First-principles data

crystal, symmetry, system, method, remark, theoretical band gap E_g [eV], expt.
WMoS3Te, P3m1, -, PBE0@PBE, -, 1.57, -
InAlO3, R32, on the lattice of InGaO3, HSEsol, -, 3.34, -
W₂MoVS₈, Pmm2, +1% axial strain in the [001] direction, vdW-DF-C09, -, 0.00, -
orthorhombic GeS, Pnma, (100)-plane biaxial strain: +2%, SCAN, -, 1.59, unstrained GeS (Pnma): band gap 1.6 eV
NaMnF4, P21/c, no spin, DFT-r2SCAN, -, 0.00, -
Pb₂HfTiO₆, R3m, -, WC, -, 2.49, -
Pt₇PdGeSi₇, Pm, +1.5% axial strain in the [001] direction, rSCAN, -, 0.00, -
TiO2, P42/nmc, -, GW (G0W0@PBE), -, 3.80, TiO2 (phase not stated): band gap 3.05 eV (above 800 K)
SrZrO₃, Pm3̄m, external pressure of 5 GPa, DFT-HSE06, -, 4.98, -
HfZrCrN₃, P3m1, +1.5% axial strain in the [11̄00] direction, WC, -, 0.00, -
ordered MoS₁.₂₅Te₀.₇₅, Pm, +2% axial strain in the [010] direction, PBE+D3(BJ), -, 0.18, -
B-Ta₂O₅, -, -, HSE06@PBE, -, 5.01, Ta2O5 (phase not stated): band gap 3.9 eV
cubic CsPbI₃, -, -, DFT-PBEsol, -, 1.21, -
ordered Sn₀.₅Si₀.₅O₂, P2, -, MS2, -, 3.08, -
InGaAl₂P₄, Pm, [001]–[100] shear strain: +2.25%, PBE+D3, -, 1.35, -
InAlSb2, R3m, "-3% uniaxial strain along [0001], other dimensions held", GW (G0W0@PBE), -, 0.96, -
LuGa2AlS6, R3, "+4.5% biaxial strain in the (0001) plane, other dimensions held", DFT-PBEsol, -, 0.82, -
ordered AlP₀.₈As₀.₂, Cm, -, DFT-r2SCAN, -, 1.82, -
RbAgO, I4/mmm, (001)-plane biaxial strain: -1%, DFT-PBEsol, -, 1.52, -
HfWO4, P21, +3% biaxial strain in the (001) plane, DFT-PBE, -, 0.00, -
WSSe, -, "freestanding sheet, under an in-plane biaxial strain of +2%", DFT-HSE06, "doubtful: the step to a band edge, which was taken from another method's bands, may not hold here", 2.05, -
PbSi₃C₄, Amm2, -, revPBE+D3(BJ), -, 0.58, -
ordered Hf₀.₂₅Ti₀.₇₅O₂, P2, +3% biaxial (001) strain at constant perpendicular cell length, DFT-r2SCAN, -, 2.94, -
ScSbSeTe2, -, "sheet, -1.2% biaxial strain in its plane", DFT-PBEsol, -, 0.85, -